Relaxed structures from a DFT study of these cases:
- an O vacancy with added F near the interface of amorphous HfO2 on amorphous SiO2 (model 2)
- an O vacancy near the interface of amorphous HfO2 on amorphous SiO2 (model 2)

They can include metastable forms and reference structures, such as a clean host or a free molecule. Learned potentials proposed many of the starting structures, and made any amorphous part.

A periodic cell (FHf40O150Si35, net moment 1 μB), relaxed in r2SCAN:
226
Lattice="11 0 0 0 11 0 0 0 24.807" pbc="T T T"
O 3.12 1.661 -0.002
Hf 7.714 1.768 0.316
O 4.962 9.372 0.434
O 2.429 9.885 0.446
O 7.248 8.028 0.486
Hf 1.401 0.721 0.662
O 0.731 7.679 0.695
O 8.713 3.334 1.043
Hf 6.636 4.506 1.088
O 5.317 6.16 1.141
Hf 8.609 9.271 1.299
O 4.529 3.838 1.425
Hf 10.527 4.2 1.472
Hf 4.512 1.858 1.613
O 0.286 2.208 1.621
Hf 3.359 5.542 1.623
O 8.224 0.228 1.723
Hf 5.401 8.026 1.831
O 6.513 2.284 1.999
O 3.369 7.747 1.951
O 1.547 4.489 2.147
Hf 1.547 8.694 2.153
O 0.65 10.653 2.224
O 9.889 8.521 2.509
O 2.74 1.247 2.576
O 7.378 5.278 2.669
O 6.829 9.22 2.834
O 5.106 0.311 2.885
O 10.236 5.483 2.991
Hf 7.058 0.366 3.363
Hf 0.663 1.387 3.521
O 1.148 7.238 3.571
O 3.255 5.653 3.664
O 5.407 7.203 3.907
Hf 1.254 5.159 4.016
Hf 10.11 7.298 4.033
O 2.288 9.632 4.148
Hf 3.609 0.19 4.297
O 0.011 3.197 4.356
Hf 7.179 5.528 4.56
O 7.549 1.782 4.69
O 10.196 0.76 4.758
O 8.24 7.299 4.82
O 7.888 10.143 4.91
O 1.977 1.319 5.035
O 5.501 4.426 5
Hf 6.462 8.604 5.003
O 4.457 1.888 5.064
O 4.98 10.002 5.23
O 10.722 8.882 5.263
O 8.119 4.073 5.408
Hf 4.245 6.007 5.408
O 10.975 5.973 5.492
Hf 9.443 2.591 5.649
O 2.42 4.529 5.645
Hf 6.177 2.676 5.96
Hf 1.661 8.962 5.955
O 6.252 6.667 6.134
Hf 9.477 10.361 6.119
Hf 2.905 2.725 6.217
O 3.054 7.494 6.195
O 2.825 10.41 6.838
O 6.051 0.908 7.041
O 6.345 8.928 7.031
O 8.924 1.081 7.092
O 10.021 3.796 7.213
O 4.535 3.141 7.259
Hf 0.081 5.554 7.394
O 8.919 8.944 7.531
O 0.333 10.116 7.463
Hf 4.874 10.258 7.513
O 4.386 5.694 7.632
O 7.157 3.261 7.749
Hf 7.478 7.357 7.742
O 1.002 7.537 7.734
O 1.837 2.167 7.779
O 9.402 6.475 8.042
O 1.847 5.025 8.244
Hf 2.982 6.86 8.33
Hf 1.723 0.191 8.645
Hf 7.309 1.238 8.71
Hf 10.489 8.567 8.739
Hf 5.338 4.157 8.809
O 7.02 5.542 8.789
O 3.95 8.638 8.766
Hf 8.729 4.281 8.924
O 3.641 0.537 9.045
O 6.09 10.586 9.112
Hf 1.514 3.402 9.493
O 10.724 4.595 9.487
O 7.16 8.07 9.51
O 8.841 2.418 9.648
O 5.889 2.357 9.71
O 0.544 1.537 9.762
O 3.526 3.478 9.963
O 1.706 9.576 10.029
O 10.247 10.01 10.173
O 8.051 0.139 10.377
O 2.931 6.758 10.385
O 10.753 7.417 10.407
O 5.189 5.34 10.483
Hf 9.857 0.983 10.834
Hf 4.429 1.373 10.784
O 8.66 5.378 10.772
Hf 3.509 8.719 10.82
Hf 6.571 9.607 10.795
Hf 6.838 6.469 10.93
O 1.493 4.5 11.248
O 4.609 10.358 11.222
O 5.337 7.974 11.267
Hf 10.632 5.426 11.394
Hf 3.477 5.018 11.601
Hf 0.265 8.989 11.717
O 2.693 1.677 11.767
O 7.938 8.082 11.808
O 10.001 3.375 11.936
O 5.952 1.285 12.14
O 0.39 0.386 12.22
O 2.166 8.996 12.623
O 8.651 1.352 12.696
O 0.345 7.046 12.735
O 4.756 3.951 12.761
O 6.533 5.912 12.812
Si 1.65 1.186 12.899
O 7.242 10.147 12.877
O 7.466 3.541 13.048
O 9.82 9.38 13.036
Si 7.118 0.783 13.055
Si 8.946 2.96 13.072
Si 8.314 8.872 13.145
O 2.766 5.995 13.234
Si 6.15 4.473 13.395
O 0.348 4.908 13.745
O 1.168 2.417 13.837
Si 1.306 6.256 13.817
O 2.433 0.212 13.943
Si 2.351 9.63 14.14
O 9.682 3.071 14.514
O 7.936 8.147 14.518
O 6.916 1.086 14.613
Si 0.25 3.501 14.57
O 3.706 8.995 14.711
O 6.1 4.466 15.019
O 1.118 9.328 15.169
O 1.319 6.809 15.349
O 8.353 5.773 15.659
O 5.936 9.904 15.746
Si 8.494 7.393 15.833
Si 6.094 0.495 15.859
O 4.604 1.136 15.978
O 10.011 7.862 16.003
Si 4.638 8.975 16.013
O 0.727 3.85 16.064
Si 0.597 8.077 16.079
Si 7.166 4.771 16.185
O 5.141 7.481 16.301
O 7.726 3.397 16.823
O 2.643 2.456 17.067
O 7.61 7.801 17.136
O 6.918 0.908 17.184
Si 4.099 1.863 17.346
O 3.823 9.501 17.306
O 6.404 5.498 17.415
Si 1.359 3.342 17.454
Si 6.183 7.079 17.479
O 0.904 8.272 17.666
Si 6.851 2.424 17.771
O 5.283 2.89 17.769
O 0.17 2.557 18.246
O 1.893 4.505 18.465
O 3.988 0.803 18.564
Si 3.623 10.256 18.72
O 5.572 7.487 18.884
Si 0.788 9.07 19.087
O 2.055 10.086 19.07
O 7.438 2.378 19.248
O 10.516 10.056 19.234
O 9.592 4.3 19.546
Si 10.587 3.005 19.697
O 4.493 9.622 19.904
Si 2.048 4.405 20.091
O 8.136 10.916 20.126
Si 5.197 8.223 20.255
Si 8.14 1.503 20.395
O 9.728 1.864 20.427
O 0.83 8.117 20.388
O 3.501 3.858 20.531
O 7.83 6.202 20.499
O 9.021 8.461 20.465
Si 9.443 10.004 20.451
O 0.872 3.403 20.608
F 1.873 0.283 20.76
Si 9.054 5.177 20.804
O 1.844 5.835 20.767
O 4.264 7.262 21.142
O 6.534 8.509 21.09
Si 7.889 7.654 21.241
O 10.282 6.088 21.265
Si 0.707 6.815 21.351
O 5.946 4.122 21.608
O 7.352 1.898 21.744
Si 4.367 3.938 21.894
O 10 10.371 21.917
O 8.55 4.203 21.997
Si 7.19 3.401 22.354
O 4.22 2.462 22.606
O 3.916 5.258 22.746
Si 4.301 6.859 22.716
O 8.23 7.521 22.822
O 0.92 7.091 22.919
O 3.896 10.727 23.201
O 5.786 6.96 23.314
O 3.475 8.062 23.468
Si 9.967 10.823 23.464
Si 4.237 1.245 23.655
O 8.829 0.929 23.777
O 0.391 0.477 23.85
O 6.88 3.248 23.937
Si 7.241 7.005 23.998
Si 3.689 9.466 24.269
Si 0.955 6.485 24.438
O 9.616 9.605 24.485
O 7.656 5.604 24.601
O 5.529 1.197 24.679
O 10.864 5.295 24.706
O 2.409 5.851 24.758

A periodic cell (FHf40O150Si35, charge +1), relaxed in r2SCAN:
226
Lattice="11 0 0 0 11 0 0 0 24.807" pbc="T T T"
O 3.099 1.696 0.043
Hf 7.683 1.767 0.292
O 4.92 9.421 0.423
O 2.388 9.904 0.445
O 7.238 8.1 0.469
Hf 1.379 0.746 0.651
O 0.74 7.631 0.759
O 8.68 3.356 1.029
Hf 6.662 4.571 1.01
O 5.331 6.207 1.149
Hf 8.66 9.293 1.248
O 4.585 3.85 1.431
Hf 10.511 4.196 1.477
Hf 4.508 1.867 1.635
O 0.269 2.222 1.649
Hf 3.389 5.553 1.605
O 8.245 0.214 1.709
Hf 5.395 8.092 1.8
O 3.371 7.774 1.965
O 6.529 2.168 2.051
Hf 1.552 8.717 2.139
O 1.556 4.499 2.161
O 0.649 10.681 2.243
O 9.912 8.56 2.508
O 2.733 1.282 2.618
O 7.383 5.264 2.656
O 5.072 0.276 2.902
O 6.792 9.248 2.878
O 10.255 5.52 2.985
Hf 7.047 0.393 3.317
Hf 0.674 1.394 3.524
O 3.266 5.686 3.658
O 1.168 7.296 3.652
O 5.42 7.212 3.943
Hf 1.259 5.203 3.997
Hf 10.107 7.325 4.009
O 2.291 9.673 4.156
Hf 3.619 0.216 4.321
O 10.984 3.207 4.37
Hf 7.187 5.578 4.531
O 7.548 1.782 4.712
O 10.209 0.771 4.805
O 8.236 7.34 4.774
O 7.881 10.166 4.942
O 4.472 1.944 5.039
O 5.504 4.481 5.019
Hf 6.467 8.64 5.024
O 1.985 1.339 5.066
O 10.699 8.887 5.299
O 4.958 10.023 5.322
O 8.097 4.093 5.395
Hf 4.255 6.062 5.377
O 10.933 5.971 5.487
Hf 9.431 2.61 5.631
O 2.409 4.567 5.635
Hf 6.183 2.739 5.917
Hf 1.656 8.972 5.908
Hf 9.465 10.371 6.129
Hf 2.916 2.772 6.186
O 6.301 6.724 6.179
O 3.055 7.523 6.218
O 2.829 10.409 6.875
O 6.019 0.949 7.073
O 8.895 1.093 7.128
O 6.368 8.989 7.096
O 4.537 3.175 7.25
O 9.996 3.791 7.246
Hf 0.046 5.554 7.361
O 0.324 10.161 7.45
O 4.402 5.736 7.641
O 8.949 8.969 7.624
Hf 4.895 10.284 7.558
O 7.169 3.279 7.738
O 0.986 7.529 7.73
O 1.841 2.173 7.759
Hf 7.478 7.412 7.808
O 9.402 6.479 8.076
O 1.836 5.049 8.207
Hf 2.98 6.87 8.32
Hf 1.72 0.237 8.556
Hf 7.316 1.292 8.627
Hf 10.58 8.562 8.744
Hf 5.333 4.189 8.8
O 7.046 5.545 8.847
O 3.868 8.691 8.84
Hf 8.728 4.295 8.951
O 3.638 0.52 9.072
O 6.206 10.67 9.241
Hf 1.548 3.462 9.457
O 10.719 4.606 9.52
O 7.043 8.078 9.579
O 5.881 2.404 9.68
O 8.765 2.402 9.711
O 0.592 1.605 9.786
O 3.529 3.484 9.945
O 1.305 9.561 9.953
O 9.963 10.196 10.211
O 2.877 6.738 10.381
O 8.588 10.762 10.393
O 5.156 5.379 10.478
O 10.64 7.468 10.472
Hf 4.475 1.335 10.74
O 8.676 5.335 10.851
Hf 3.463 8.653 10.876
Hf 10.014 1.271 10.969
Hf 6.847 6.434 10.962
Hf 6.473 9.588 10.959
O 1.497 4.48 11.249
O 4.497 10.336 11.26
Hf 10.658 5.447 11.419
O 5.261 7.978 11.364
Hf 3.503 4.954 11.628
O 6.344 0.903 11.686
O 2.813 1.666 11.833
Hf 0.247 8.964 11.819
O 7.88 8.044 11.862
O 10.019 3.208 11.953
O 0.466 0.42 12.24
O 2.152 9.024 12.602
O 4.809 3.812 12.702
O 0.415 7.045 12.737
O 8.702 1.271 12.831
O 6.482 5.842 12.806
Si 7.158 0.692 13.034
Si 1.748 1.188 12.959
O 7.491 3.485 12.994
O 7.258 10.056 13.001
O 9.793 9.338 13.065
Si 8.953 2.897 13.154
O 2.791 5.935 13.236
Si 8.306 8.778 13.228
Si 6.161 4.391 13.403
O 0.342 4.901 13.699
O 1.219 2.435 13.852
Si 1.344 6.229 13.852
O 2.481 0.178 13.982
Si 2.367 9.596 14.188
O 6.552 1.184 14.405
O 9.72 3.079 14.548
Si 0.293 3.513 14.598
O 7.971 8.025 14.57
O 3.691 8.867 14.682
O 6.133 4.386 15.008
O 1.079 9.26 15.108
O 1.365 6.775 15.365
O 5.901 9.903 15.539
O 8.385 5.69 15.673
Si 5.944 0.489 15.762
Si 8.54 7.299 15.909
O 4.471 1.085 16.003
O 10.059 7.77 16.018
Si 4.689 8.899 15.971
O 0.754 3.931 16.06
Si 0.635 8.047 16.126
Si 7.183 4.708 16.204
O 5.284 7.421 16.191
O 7.77 3.336 16.797
O 6.922 0.877 16.981
O 2.685 2.627 17.097
O 7.665 7.72 17.199
O 3.996 9.358 17.305
Si 4.052 1.853 17.396
O 6.412 5.439 17.41
Si 1.358 3.419 17.481
Si 6.197 7.028 17.483
F 2.208 10.884 17.459
Si 6.85 2.342 17.692
O 5.313 2.859 17.672
O 0.96 8.261 17.681
O 0.141 2.62 18.212
O 1.812 4.602 18.51
Si 3.433 10.315 18.549
O 4.021 0.865 18.651
O 5.548 7.403 18.868
O 7.418 2.257 19.173
Si 0.883 9.004 19.158
O 10.636 10.055 19.264
O 2.258 9.699 19.518
O 9.569 4.325 19.558
Si 10.557 3.022 19.677
O 4.638 9.76 19.657
Si 2.006 4.414 20.122
Si 5.168 8.358 20.123
O 8.191 10.872 20.11
Si 8.128 1.453 20.358
O 9.702 1.875 20.405
O 0.635 7.96 20.372
O 9.033 8.445 20.423
Si 9.507 9.973 20.418
O 3.474 3.866 20.52
O 7.816 6.199 20.529
O 0.854 3.363 20.597
Si 9.021 5.16 20.84
O 1.813 5.783 20.911
O 6.516 8.535 21.006
O 4.214 7.442 21.087
Si 7.857 7.692 21.183
O 10.242 5.982 21.44
Si 0.639 6.759 21.418
O 5.923 4.104 21.585
O 7.319 1.858 21.706
Si 4.341 3.998 21.871
O 10.04 10.355 21.907
O 8.511 4.15 21.998
Si 7.153 3.358 22.314
Si 4.283 6.972 22.621
O 4.166 2.552 22.66
O 3.941 5.359 22.681
O 8.198 7.628 22.785
O 0.882 7.126 22.974
O 3.837 10.795 23.209
O 5.742 7.08 23.301
Si 9.976 10.825 23.434
O 3.425 8.109 23.46
Si 4.199 1.307 23.663
O 0.362 0.557 23.846
O 8.78 0.867 23.785
O 6.867 3.25 23.924
Si 7.208 7.106 23.939
Si 3.649 9.508 24.242
O 7.625 5.694 24.546
Si 0.959 6.471 24.452
O 9.717 9.599 24.484
O 5.499 1.233 24.688
O 10.873 5.273 24.724
O 2.418 5.835 24.762

A periodic cell (FHf40O150Si35, charge +1), relaxed in r2SCAN:
226
Lattice="11 0 0 0 11 0 0 0 24.807" pbc="T T T"
O 3.136 1.749 0.066
Hf 7.674 1.843 0.375
O 4.939 9.462 0.429
O 2.405 9.952 0.432
O 7.251 8.18 0.461
Hf 1.42 0.8 0.694
O 0.741 7.719 0.65
Hf 6.68 4.678 1.007
O 8.679 3.436 1.067
O 5.334 6.282 1.115
Hf 8.643 9.337 1.341
O 4.614 3.917 1.427
Hf 10.543 4.252 1.422
Hf 3.39 5.609 1.581
Hf 4.518 1.934 1.68
O 0.273 2.268 1.666
O 8.249 0.278 1.768
Hf 5.39 8.141 1.82
O 3.364 7.813 1.948
O 6.524 2.201 2.137
O 1.576 4.537 2.117
Hf 1.517 8.734 2.111
O 0.674 10.713 2.254
O 9.973 8.573 2.509
O 2.738 1.339 2.626
O 7.384 5.36 2.661
O 5.057 0.265 2.877
O 6.832 9.269 2.875
O 10.269 5.515 2.962
Hf 7.024 0.411 3.358
Hf 0.674 1.424 3.545
O 3.283 5.706 3.633
O 1.172 7.283 3.591
Hf 1.279 5.203 3.975
O 5.409 7.258 3.951
Hf 10.124 7.322 4.01
O 2.303 9.661 4.157
Hf 3.627 0.2 4.315
O 0.025 3.222 4.41
Hf 7.206 5.586 4.55
O 7.558 1.782 4.748
O 10.212 0.78 4.805
O 8.25 7.356 4.756
O 4.483 1.943 5.017
O 5.522 4.486 5.017
O 7.891 10.168 4.96
O 1.996 1.312 5.068
Hf 6.48 8.645 5.052
O 10.716 8.88 5.293
O 4.988 10.047 5.315
O 8.126 4.1 5.386
Hf 4.258 6.064 5.367
O 10.963 5.975 5.468
Hf 9.441 2.607 5.649
O 2.453 4.565 5.596
Hf 6.182 2.738 5.922
Hf 1.668 8.98 5.919
Hf 9.483 10.371 6.138
Hf 2.92 2.764 6.169
O 6.326 6.725 6.178
O 3.062 7.524 6.207
O 2.85 10.402 6.886
O 6.022 0.942 7.089
O 8.91 1.089 7.135
O 6.348 8.975 7.118
O 4.535 3.154 7.241
O 10.003 3.789 7.247
Hf 0.041 5.559 7.351
O 0.339 10.159 7.436
O 4.407 5.722 7.623
O 8.941 8.972 7.619
Hf 4.896 10.287 7.593
O 1.841 2.149 7.731
O 7.168 3.272 7.736
O 0.992 7.524 7.718
Hf 7.476 7.408 7.835
O 9.394 6.482 8.054
O 1.834 5.035 8.164
Hf 2.988 6.86 8.31
Hf 1.735 0.222 8.568
Hf 7.319 1.277 8.642
Hf 10.579 8.554 8.735
Hf 5.337 4.163 8.79
O 7.047 5.536 8.848
O 3.871 8.674 8.853
Hf 8.727 4.286 8.956
O 3.645 0.515 9.097
O 6.216 10.656 9.269
Hf 1.533 3.444 9.408
O 10.715 4.607 9.499
O 7.061 8.064 9.617
O 5.896 2.389 9.702
O 8.771 2.392 9.705
O 0.6 1.589 9.773
O 3.514 3.435 9.904
O 1.298 9.541 9.94
O 9.961 10.189 10.192
O 5.142 5.365 10.439
O 2.864 6.711 10.354
O 10.602 7.454 10.435
O 8.583 10.748 10.389
Hf 4.483 1.328 10.791
O 8.662 5.303 10.857
Hf 3.466 8.613 10.899
Hf 10.024 1.243 10.965
Hf 6.837 6.399 10.983
Hf 6.472 9.563 10.995
O 1.491 4.421 11.21
O 4.498 10.304 11.259
Hf 10.66 5.391 11.425
O 5.261 7.946 11.381
Hf 3.497 4.889 11.572
O 6.334 0.858 11.755
Hf 0.248 8.907 11.79
O 2.823 1.592 11.888
O 10.01 3.195 11.945
O 7.859 7.975 11.931
O 0.452 0.408 12.228
O 4.805 3.645 12.568
O 2.132 8.969 12.605
O 0.442 6.979 12.651
O 8.723 1.243 12.826
O 6.382 5.748 12.795
Si 1.728 1.131 12.994
O 7.474 3.433 12.998
O 9.815 9.306 13.037
O 7.292 10.012 13.041
Si 7.196 0.646 13.073
Si 8.949 2.874 13.146
O 2.816 5.861 13.146
Si 6.093 4.274 13.35
Si 8.344 8.727 13.267
O 0.354 4.86 13.639
Si 1.38 6.191 13.799
O 1.21 2.394 13.876
O 2.381 0.089 14.036
Si 2.3 9.49 14.228
O 6.658 1.15 14.476
O 9.709 3.066 14.539
Si 0.282 3.504 14.575
O 8.113 7.997 14.641
O 3.719 8.855 14.624
O 5.947 4.228 14.954
O 1.507 6.744 15.249
O 1.099 9.127 15.218
O 8.186 5.533 15.536
O 5.922 9.879 15.535
Si 5.956 0.458 15.777
O 4.465 1.063 15.934
Si 8.634 7.071 15.886
O 10.211 7.134 15.949
Si 4.685 8.89 15.911
O 0.703 3.938 16.047
Si 6.998 4.604 16.135
O 5.296 7.448 16.211
Si 0.675 7.864 16.316
O 7.583 3.252 16.79
O 2.526 2.441 16.968
O 6.794 0.809 17.109
O 7.758 7.514 17.188
O 3.923 9.482 17.186
Si 3.938 1.779 17.304
O 6.257 5.368 17.348
Si 1.306 3.373 17.436
Si 6.237 6.971 17.444
O 10.931 8.91 17.528
O 1.701 7.423 17.613
Si 6.71 2.302 17.761
O 5.146 2.764 17.766
O 0.075 2.632 18.212
O 3.716 0.731 18.503
O 1.917 4.465 18.466
Si 3.539 10.138 18.611
Si 1.036 8.526 18.652
O 5.619 7.436 18.83
O 2.049 9.75 18.988
O 7.295 2.292 19.239
O 9.543 4.377 19.546
F 10.553 10.562 19.547
Si 10.519 3.066 19.677
O 4.551 9.644 19.764
Si 2.028 4.397 20.086
O 0.675 7.996 20.17
Si 5.238 8.254 20.153
O 8.08 10.963 20.303
Si 8.051 1.56 20.443
O 9.624 1.971 20.439
O 9.1 8.594 20.425
O 7.867 6.309 20.492
O 0.829 3.403 20.581
O 3.474 3.86 20.571
Si 9.451 10.144 20.576
Si 9.039 5.24 20.822
O 1.836 5.819 20.777
O 6.566 8.581 20.992
O 4.288 7.348 21.092
Si 7.943 7.782 21.174
Si 0.687 6.828 21.283
O 10.276 6.074 21.368
O 5.924 4.229 21.635
O 7.285 1.992 21.797
Si 4.346 4.039 21.912
O 8.509 4.282 22.019
O 10.01 10.419 22.05
Si 7.154 3.498 22.385
O 4.223 2.588 22.688
O 3.916 5.382 22.735
Si 4.316 6.976 22.663
O 8.245 7.712 22.779
O 0.957 7.171 22.852
O 3.888 10.851 23.223
O 5.795 7.094 23.288
O 3.48 8.17 23.428
Si 9.974 10.935 23.558
Si 4.246 1.356 23.704
O 0.376 0.657 23.899
O 8.787 0.992 23.856
Si 7.257 7.186 23.941
O 6.868 3.362 23.989
Si 3.675 9.558 24.247
Si 0.977 6.545 24.362
O 7.693 5.786 24.562
O 9.706 9.714 24.596
O 5.537 1.295 24.735
O 10.899 5.34 24.658
O 2.428 5.92 24.736

A periodic cell (FHf40O150Si35, charge +2, net moment 1 μB), relaxed in r2SCAN:
226
Lattice="11 0 0 0 11 0 0 0 24.807" pbc="T T T"
O 3.101 1.646 -0.001
Hf 7.683 1.744 0.292
O 7.245 8.041 0.546
O 4.805 9.282 0.528
O 2.327 9.851 0.479
Hf 1.362 0.753 0.653
O 0.716 7.629 0.685
Hf 6.635 4.513 1.036
O 8.655 3.344 1.051
O 5.283 6.156 1.114
Hf 8.645 9.28 1.341
O 4.534 3.803 1.372
Hf 10.466 4.188 1.487
Hf 3.325 5.467 1.487
Hf 4.496 1.82 1.608
O 0.262 2.238 1.619
O 8.24 0.225 1.728
Hf 5.455 7.993 1.865
O 6.5 2.215 2.014
O 3.299 7.658 2.011
O 1.546 4.495 2.139
Hf 1.329 8.745 2.153
O 0.563 10.708 2.219
O 10.02 8.556 2.514
O 2.714 1.25 2.574
O 7.338 5.312 2.636
O 6.849 9.236 2.847
O 5.078 0.284 2.901
O 10.237 5.525 2.986
Hf 7.042 0.408 3.344
Hf 0.644 1.423 3.529
O 3.261 5.845 3.538
O 1.13 7.295 3.622
O 5.397 7.257 3.911
Hf 1.24 5.236 3.964
Hf 10.083 7.317 4.076
O 2.223 9.683 4.126
Hf 3.583 0.205 4.308
O 10.984 3.233 4.348
Hf 7.159 5.568 4.531
O 7.533 1.809 4.697
O 10.191 0.792 4.789
O 8.204 7.346 4.753
O 7.869 10.184 4.933
O 1.97 1.368 5.031
O 5.477 4.48 4.982
Hf 6.449 8.664 5.034
O 4.446 1.92 5.054
O 10.677 8.893 5.296
O 4.938 10.02 5.27
O 8.092 4.112 5.383
Hf 4.255 6.079 5.399
O 2.534 4.599 5.473
O 10.953 5.972 5.484
Hf 9.417 2.627 5.643
Hf 6.16 2.719 5.947
Hf 1.634 8.997 5.929
O 6.256 6.735 6.137
Hf 9.453 10.402 6.149
Hf 2.902 2.79 6.173
O 3.025 7.532 6.177
O 2.808 10.445 6.827
O 6.035 0.945 7.063
O 8.895 1.124 7.112
O 6.331 8.996 7.074
O 4.516 3.177 7.241
O 9.968 3.833 7.22
Hf 0.021 5.591 7.392
O 0.311 10.153 7.444
O 4.374 5.737 7.593
O 8.908 9.003 7.594
Hf 4.852 10.307 7.552
O 1.81 2.191 7.724
O 7.144 3.292 7.74
O 0.976 7.55 7.731
Hf 7.445 7.43 7.803
O 1.824 5.018 8.123
O 9.382 6.551 8.069
Hf 2.957 6.878 8.307
Hf 1.69 0.247 8.582
Hf 7.302 1.275 8.698
Hf 10.515 8.576 8.749
Hf 5.316 4.19 8.798
O 7.004 5.577 8.801
O 3.881 8.678 8.776
Hf 8.693 4.308 8.939
O 3.597 0.558 9.049
O 6.065 10.684 9.212
Hf 1.506 3.451 9.44
O 10.706 4.645 9.469
O 7.055 8.124 9.554
O 5.866 2.407 9.691
O 8.787 2.448 9.69
O 0.558 1.597 9.753
O 3.497 3.491 9.92
O 1.511 9.543 9.964
O 10.223 10.107 10.197
O 8.237 0.02 10.339
O 2.87 6.741 10.346
O 10.673 7.447 10.449
O 5.139 5.384 10.457
Hf 4.413 1.378 10.763
O 8.633 5.374 10.791
Hf 3.443 8.689 10.828
Hf 9.923 1.108 10.891
Hf 6.807 6.479 10.945
Hf 6.469 9.65 10.908
O 1.467 4.489 11.23
O 4.465 10.361 11.239
O 5.262 8.006 11.309
Hf 10.615 5.41 11.397
Hf 3.47 4.973 11.602
O 2.733 1.721 11.828
O 7.871 8.08 11.835
Hf 0.239 8.93 11.789
O 6.136 1.062 11.883
O 10.012 3.343 11.945
O 0.424 0.411 12.227
O 2.141 8.952 12.61
O 8.688 1.337 12.718
O 4.782 3.842 12.679
O 6.464 5.875 12.79
O 0.352 6.943 12.763
O 7.267 10.124 12.944
Si 7.159 0.76 13.042
Si 1.69 1.184 12.95
O 7.471 3.519 13.011
Si 8.954 2.954 13.105
O 9.806 9.322 13.062
O 2.786 5.946 13.218
Si 8.292 8.826 13.187
Si 6.133 4.421 13.376
O 2.492 0.16 13.922
O 0.429 4.816 13.918
Si 1.341 6.174 13.867
O 1.169 2.342 13.956
Si 2.381 9.585 14.143
O 6.806 1.18 14.529
O 9.668 3.044 14.54
O 7.913 8.107 14.546
Si 0.246 3.408 14.726
O 3.742 8.937 14.676
O 6.066 4.43 14.992
O 1.133 9.291 15.146
O 1.405 6.789 15.364
O 8.332 5.738 15.607
O 5.954 9.955 15.661
Si 6.112 0.539 15.844
Si 8.521 7.34 15.837
O 10.052 7.781 15.917
O 4.654 1.207 16.038
Si 4.683 9 15.983
Si 0.625 8.037 16.072
Si 7.142 4.757 16.156
O 0.56 3.597 16.289
O 5.207 7.527 16.32
O 7.751 3.389 16.739
O 7.03 0.898 17.125
O 2.861 2.768 17.06
O 7.685 7.756 17.163
O 3.86 9.581 17.237
Si 4.18 1.946 17.41
O 6.391 5.49 17.387
Si 6.231 7.081 17.498
Si 1.431 3.261 17.609
O 0.886 8.234 17.652
Si 6.999 2.4 17.762
O 5.437 2.83 17.924
O 0.677 2.147 18.533
O 3.847 0.862 18.56
O 1.739 4.533 18.581
Si 3.612 10.28 18.675
O 5.657 7.502 18.916
Si 0.835 9.04 19.072
O 2.117 9.977 19.112
O 7.74 2.412 19.174
O 10.567 10.043 19.241
O 9.266 4.479 19.296
O 4.587 9.704 19.817
Si 0.408 2.067 20.138
O 8.234 10.938 20.075
Si 2.04 4.445 20.177
Si 5.239 8.305 20.238
Si 8.315 1.516 20.375
O 0.801 8.087 20.377
Si 9.476 9.962 20.433
O 3.536 3.91 20.51
O 9.011 8.432 20.453
O 9.88 1.86 20.561
Si 8.928 5.195 20.739
O 7.695 6.251 20.677
F 1.237 0.889 20.771
O 0.968 3.415 20.824
O 1.886 5.856 20.899
O 10.282 5.991 21.016
O 4.28 7.36 21.131
O 6.534 8.63 21.134
Si 0.645 6.79 21.314
Si 7.855 7.733 21.3
O 5.969 4.063 21.569
O 7.422 1.873 21.676
Si 4.395 3.942 21.874
O 8.566 4.17 21.935
O 9.994 10.299 21.934
Si 7.219 3.356 22.304
O 4.205 2.463 22.609
O 4.013 5.285 22.739
Si 4.304 6.906 22.683
O 0.695 7.065 22.902
O 8.236 7.641 22.881
O 3.846 10.698 23.246
O 5.761 7.107 23.34
O 3.384 8.034 23.47
Si 9.951 10.789 23.461
Si 4.212 1.234 23.644
O 0.356 0.49 23.848
O 8.788 0.871 23.779
O 6.902 3.216 23.898
Si 7.221 7.071 24.001
Si 3.583 9.429 24.285
Si 0.868 6.449 24.396
O 7.602 5.633 24.549
O 9.64 9.594 24.533
O 5.511 1.167 24.67
O 10.792 5.261 24.721
O 2.335 5.8 24.663
